DFT results

Calculations on Bi2FeAlO6 [R3] with GGA-PBE (remark: doubtful) yield a mean electron mass of 5.11 m_e.
Calculations on rock-salt SrSe [Fm-3m] with GGA-PBE yield a mean electron mass of 0.39 m_e.
Calculations on Al₈AsPSb₆ [Amm2] (under +1.8% shear between [001] and [100]) with GGA-PBEsol yield a mean electron mass of 0.18 m_e.
Calculations on Pb₄SSe₂Te [C2/m] (-1% uniaxial deformation along [010]) with LDA (VWN) (remark: doubtful: the gap is so narrow that the bands may be inverted) yield a mean electron mass of 0.11 m_e.